Simulation summary

compound  symmetry  case  functional  frequency below which phonons contribute 50% of κ$_L$ [cm^-1]  frequency below which phonons contribute 90% of κ$_L$ [cm^-1]
β-molybdenum trioxide  -  for T = 300 K  r2SCAN  103  582
SrVMoO$_6$  P1  for T = 300 K  r2SCAN+U  57  167
MgCd$_2$O$_3$  Cc  for T = 300 K  r2SCAN  44  105
ThPo$_2$Br$_2$  C2/m  for T = 300 K  r2SCAN+rVV10  22  59
Mg$_4$Te$_3$Se  R3m  for T = 300 K  r2SCAN+rVV10  38  79
CoVO4  C2/m  at 600 K  r2SCAN+U  99  333
AuGaO$_2$  P6$_3$/mmc  for T = 300 K  r2SCAN  76  200
CaAsP$_2$  P$\bar{1}$  for T = 600 K  r2SCAN  56  137
La3WO6(BO3)  P63  at 300 K  r2SCAN  49  325
gamma-indium monoselenide  R3m  for T = 600 K  r2SCAN+rVV10  40  75
Pd25Ge9  P-3  at 300 K  r2SCAN  34  127
AgGaAl$_4$S$_8$  P$\bar{4}$2m  for T = 300 K  r2SCAN  77  218